Simulation summary

## TaF5/m-ZrO2(-111) (clean surface), coverage 0.75 per nm², intact
ωB97M-V//r2SCAN+rVV10 results
remark: not checked against measurements; counts from the monomer, though the vapour can be largely dimers
E_slab+ads − E_slab − E_ads,free: -3.60 eV

## Ge dangling bond with three Ge back-bonds in the near-interface region of Ge(001) covered by SiO2, 1.1 Å into the Ge from interface 2, total charge 0, reaction: Ge• + HF → Ge-F + H
HISS results
remark: one path at one site in one model; a route with other bond changes is lower; not checked against measurements
forward barrier height: 2.42 eV
ETS − EFS: 0.65 eV

## HfB2 (P6/mmm), AlB2-type structure, in shear on (10-10) along [-12-10], other stresses relaxed
PBEsol results
remark: not checked against measurements
engineering shear strain at peak shear stress: 22.8 %

## MoO2Cl2 + SiHCl → MoO2(SiHCl2)Cl (insertion, gas phase)
ωB97M-V//ωB97X-D3(BJ) results
remark: this method missed its lab check on transition metals' reaction enthalpies; a species has a lower, rearranged form
enthalpy of reaction at 298 K: -164.3 kJ mol⁻¹
Gibbs free energy of reaction at 100 °C and 1 bar: -103.2 kJ mol⁻¹
Gibbs free energy of reaction at 200 °C and 1 bar: -85.7 kJ mol⁻¹
Gibbs free energy of reaction at 300 °C and 1 bar: -68.2 kJ mol⁻¹
Gibbs free energy of reaction at 400 °C and 1 bar: -50.8 kJ mol⁻¹